DFT results

| compound | case | method | remark | relaxation energy (charge +2, from the geometry of charge +1) [eV] | Huang Rhys factor (charge +2, from the geometry of charge +1) | effective phonon energy (charge +2, along the +2/+1 configuration coordinate) [meV] | relaxation energy (charge +1, from the geometry of charge +2) [eV] | Huang Rhys factor (charge +1, from the geometry of charge +2) | effective phonon energy (charge +1, along the +2/+1 configuration coordinate) [meV] |
|---|---|---|---|---|---|---|---|---|---|
| baddeleyite-type HfO<sub>2</sub> | technetium at the hafnium position, μ<sub>tot</sub>(q = +2) = 1 μB, μ<sub>tot</sub>(q = +1) = 2 μB | HSE06 hybrid DFT | such values missed their lab check | 0.91 | 22 | 34 | 1.00 | 25 | 34 |